At the r²SCAN level, AgHg2AlTe4 (I-4) (carriers: holes, per-atom: 0.1) shows a SC transition temperature (r2SCAN, hole-doped, 0.1 h⁺/atom) of 0.6 K, a superconducting critical temperature T_c at a hole doping of 0.1 per atom (anisotropic theory, r2SCAN) of 0.6 K, an e-ph coupling parameter for 0.1 doped holes per atom using the r²SCAN functional of 0.49 and a r2SCAN ω_ln for hole doping of 0.1 per atom of 5.4 meV.